LAK on r²SCAN geometries run on a-InGaZnO4 cooled at a rate of 3 × 10¹² K/s, O atom (bonded to 1 In, 2 Ga and 1 Zn at 1.90 to 2.34 Å), quenched sample no. 7, free of defects (remark: such values missed their lab check; a learned potential made the glass) finished: ¹⁷O quadrupolar coupling constant C_Q = -0.77 MHz
DFT (r2SCAN) run on a-In–Ga–Zn–O with cation ratio In:Ga:Zn = 1:3:6, O atom (bonded to 1 Ga and 2 Zn; 3.27 Å from the defect) at an O vacancy holding two H (charge 0; as two H on metals; the missing O was bonded to 1 Ga and 3 Zn; nearest metals Ga at 1.9 Å, Zn at 2.0 Å, Zn at 2.0 Å, Zn at 2.3 Å and Ga at 3.4 Å) (remark: such values missed their lab check; a learned potential made the glass; the sign means little, as η is near 1) finished: ¹⁷O quadrupolar coupling constant C_Q = 4.62 MHz, electric field gradient asymmetry parameter = 0.91